Computed values

Li2ScBS4 in I-4 by MACE-MPA-0+D3(BJ) (machine-learned potential) -> lowest q = 0 optical phonon frequency ν_opt (minus sign if imaginary) 99.44 1/cm
TiPt₈ in I4/mmm by optB88-vdW -> average DOS within approximately ±0.2 eV of the Fermi level 0.963 states/eV per atom